Computed values

1. LiF (Fm-3m), cleavage on the (110) plane, cut between atomic planes 1.41 Å apart, with Li and F outermost on both sides: DFT-r2SCAN (remark: on a k-mesh that may miss the band edges) theoretical energy gap E_g with the separation across the cleavage plane rigidly increased by 0.15 Å 10.06 eV, theoretical energy gap E_g with the separation across the cleavage plane rigidly increased by 0.3 Å 9.71 eV, theoretical energy gap E_g with the separation across the cleavage plane rigidly increased by 0.45 Å 9.29 eV, theoretical energy gap E_g with the separation across the cleavage plane rigidly increased by 0.56 Å 8.97 eV, theoretical energy gap E_g with the separation across the cleavage plane rigidly increased by 0.6 Å 8.85 eV, theoretical energy gap E_g with the separation across the cleavage plane rigidly increased by 0.8 Å 8.27 eV
2. Σ53 (720)[001] symmetric tilt grain boundary in diamond-cubic Si: DFT-HSE06 (remark: from thin grains and few k-points, so it can be tenths of an eV off) theoretical bandgap 1.29 eV, topmost occupied level with respect to the bulk VBM -0.15 eV, lowest unoccupied level measured from the bulk CBM 0.00 eV